{"compound": "gallium antimonide-I", "method": "DFT (PBE)", "density [g/cm³]": 5.300, "mean NN distance [Å]": 2.691, "lattice constant a [Å]": 6.214, "minimum nearest-neighbour distance for Ga [Å]": 2.691, "expt.": "density 5.619 g/cm³ (single crystal, 293 K), a = 6.12 Å (zincblende, 293 K)"}